TaMo5HTe8 in P-1, (100) surface by r²SCAN -> surface energy 0.29 J/m^2
Ba3AgPb3 in C2/m, (10-1) surface by r²SCAN -> surface energy 0.48 J/m^2
Mg<sub>2</sub>TiSnAs<sub>4</sub>(114) surface in #121 by r2SCAN+rVV10 (remark: may be polar) -> surface energy 0.80 J/m^2
HfW<sub>7</sub>(321) surface in #229 by PBEsol -> surface energy 3.60 J/m^2